Computed values

[r²SCAN] ZnTi2Mo intermetallic (space group No. 123): volume per atom = 15.7 A^3/atom
[PET-OMAD-S+D3(BJ) (machine-learned potential)] CsRbSe2 (space group Pmc21): volume per atom = 31.6 A^3/atom